DFT results

| Crystal | Symmetry | System | Theory | Remark | Result | expt. |
|---|---|---|---|---|---|---|
| tetragonal Zr2Si | I4/mcm | - | DFT (r2SCAN) | - | density of states N(E) averaged over approximately EF ± 0.4 eV 0.499 states/eV per atom; ω_max(Γ) of the simulation cell 337.0 cm⁻¹ | - |
| orthorhombic RbBeBr2Cl | Cmc2_1 | - | hybrid DFT (HSE06) | - | theoretical Eg 5.8 eV | - |
| triclinic CuHg2GaSe3S | P1 | - | DFT-PBEsol | - | shear modulus (VRH average) 21.42 GPa; polycrystalline Young's modulus (Hill) 57.67 GPa; ω_max(Γ) of the simulation cell 321.0 cm⁻¹; formation energy referenced to the I-4 phases of CuHg2GaSe4 and CuHg2GaS4 2.033 meV/atom; Hill-averaged Poisson ratio 0.346; isotropic aggregate VP 3.618 km s⁻¹ | - |
| orthorhombic Ca2Si3 | Immm | - | BLYP | - | ΔHf -0.3 eV per atom | - |
| orthorhombic Ta2Co3Al | Cmmm | - | OFR2 | doubtful: it includes the strain energy of another functional's geometry | ΔHf -0.3 eV per atom | - |
| monoclinic Mg3CuS3Se | Cm | - | DFT-PBEsol | - | lowest zone-centre optic mode frequency (negative when imaginary) 57.02 cm⁻¹ | - |
| trigonal Pt2PdAu3 | P-3m1 | - | PET-OMAD-S (machine-learned potential) | - | shear modulus (VRH average) 42.48 GPa; polycrystalline Young's modulus (Hill) 119.3 GPa; elastic modulus C11 299.6 GPa; elastic modulus C12 177.2 GPa; elastic modulus C13 161.4 GPa; elastic modulus C33 270.4 GPa | - |
| orthorhombic Ti4PdAg | Cmmm | - | EAM (force field) | doubtful: it relaxed to a cell whose proportions differ from the given one's by over 8% | volume per atom 17 A^3/atom | - |
| TiTaRuAl | Pmmm | - | rMS-RPBEl | - | ΔHf -0.4 eV per atom | - |
| WMn2Pt | P4/mmm | - | MACE-MPA-0 (machine-learned potential) | - | ω_max(Γ) of the simulation cell 247.0 cm⁻¹ | - |
| R-phase BiFeO3 | - | - | hybrid DFT (HSE06) | without LO-TO splitting | highest Γ-point phonon frequency 675 cm⁻¹ | highest zone-centre phonon = 525 cm⁻¹ (rhombohedral R3c, bulk sample, E mode, Raman spectroscopy) |
| BaMg5P4 | P-3m1 | - | DFT (LDA) | - | ΔHf -0.8 eV per atom | - |
| orthorhombic Ag2Al | Cmc2_1 | - | DFT (r2SCAN) | - | density of states N(E) averaged over approximately EF ± 0.2 eV 0.286 states/eV per atom | - |
| orthorhombic ordered VMo0.75W0.25 | Fmmm | - | optB86b-vdW | - | density of states N(E) averaged over approximately EF ± 0.4 eV 0.933 states/eV per atom | - |
| trigonal In2AlPSb2 | P3m1 | with the lattice vectors of In2AlAsSb2 | DFT (r2SCAN) | - | theoretical Eg 0.0 eV | - |
| orthorhombic Rb5H4Cl | Immm | - | DFT-PBEsol | - | bulk modulus 13 GPa | - |
| Pb5S3Se2 | R-3m | -1.5% uniaxial strain along [0001] | BEEF-vdW | - | volume per atom 29 A^3/atom | - |
| Sr2CdO3 | P-3m1 | - | hybrid DFT (HSE06) | - | theoretical minimum direct energy gap 3.805 eV | - |
| trigonal Ta3TiN2 | P3m1 | - | optPBE-vdW | - | theoretical Eg 0.0 eV | - |
| A15 V3Ga | Pm-3n | -3% biaxial strain in the (001) plane | DFT (LDA) | - | volume per atom 13 A^3/atom | - |
| monoclinic MgWS4 | P2/c | - | DFT (LDA) | - | lowest zone-centre optic mode frequency (negative when imaginary) 48.29 cm⁻¹ | - |
| tetragonal Ti3Ir2Pt | P4/mmm | - | PET-OMAD-S (machine-learned potential) | - | volume per atom 15 A^3/atom | - |
| Nb | - | uniaxially strained by +0.75% along [001] | hybrid DFT (HSE06) | - | theoretical Eg 0.0 eV | unstrained Nb (Im-3m): band gap = 0 eV (a metal, no gap) |
| orthorhombic MgVO3 | Cmcm | biaxially strained by -0.8% in the (100) plane | DFT (r2SCAN) | - | maximum site-projected spin moment 0.786 μB; E(ε) − E(0) 1.560 meV/atom; average in-plane stress (σxx + σyy)/2 (tensile > 0) -2.273 GPa | - |